the dissociation of adsorbed SiClF2 into adsorbed SiF2 and adsorbed Cl on the Si-terminated (021) surface of ZrSi2 (c < a < b setting) was studied in RPBE//rev-vdW-DF2, where its activation barrier from the adsorbed reactant equals 0.69 eV.

Within optB88-vdW//rev-vdW-DF2, the decomposition of chemisorbed or physisorbed SiI2CH2CHCH2 to surface-bound SiICH2CHCH2 and I on Co/Si-terminated CoSi2(110) (remark: the same calculation in rev-vdW-DF2 missed its lab check) is found to have an activation barrier from the adsorbed reactant of 0.06 eV.

Within r2SCAN+rVV10//rev-vdW-DF2, the reaction Ta(NH2)I5* → TaI5* + NH2* on N-terminated ε-TaN(10-11) (remark: the same calculation in rev-vdW-DF2 missed its lab check; the path may rise further; only an estimate, as no saddle converged; a reactant or product has no intact minimum) is found to have an activation barrier from the adsorbed reactant of 0.24 eV.

the reaction Rh(MeCp)(chd)* → Rh(cyclo[C(CH2)CHCHCHCH])(chd)* + H* on Rh(211) precovered with 11.2 H per nm² (1.78 nm² cell, chd: 1,3-cyclohexadiene) was studied in RPBE//rev-vdW-DF2 (remark: an adsorbate's ring lies on the surface, and has nearly left its metal; the saddle has no imaginary mode on a rigid slab; the reactant is unbound in this method, so this means little), where its activation barrier from the adsorbed reactant equals 0.81 eV.